Computed values

| formula | system | functional | remark | result |
|---|---|---|---|---|
| perovskite SrZrO3:Y,F (1 Y_Zr + 1 F_O per 8 f.u.) | lowest arrangement found, stress-free, space group P1 | r2SCAN+rVV10 | not checked against measurements | largest displacement of O from its ideal site 0.65 Å; largest displacement of F from its ideal site 0.62 Å |
| (In, P) co-doped rutile TiO2 with 1 In and 1 P on Ti sites in 16 formula units | lowest arrangement found, stress-free, space group Cm | r2SCAN+rVV10 | not checked against measurements | largest displacement of O from its ideal site 0.38 Å |
| perovskite (BaZrO3)_8 cell with 1 H inserted interstitially and Ga occupying 1 of the Zr positions | lowest arrangement found, stress-free, space group Pm | r2SCAN+rVV10 | not checked against measurements; its symmetry isn't settled | largest displacement of O from its ideal site 0.22 Å; mean bond length of H 0.982 Å; shortest bond of H 0.982 Å; effective coordination number of H 1 |
| perovskite SrZrO3:Ta,N (1 Ta_Zr + 1 N_O per 8 f.u.) | lowest arrangement found, stress-free, space group P1 | r2SCAN+rVV10 | not checked against measurements | largest displacement of O from its ideal site 0.50 Å; largest displacement of N from its ideal site 0.33 Å |